[DD-r²SCANH] Br6CaMn (C2, #5): calculated VBM–CBM gap = 1.41 eV
[SG4] AgMgPdY (F-43m, #216): calculated VBM–CBM gap = 0.00 eV
[HSE06+D3] GaInSSe (P6_3mc, #186), +2.25% shear strain between [1-100] and [0001]: calculated VBM–CBM gap = 1.65 eV
[r2SCAN meta-GGA] CaMg4Si2Sn2Sr (Amm2, #38), on the lattice of SrCaMg4Ga2Sn2: calculated VBM–CBM gap = 0.00 eV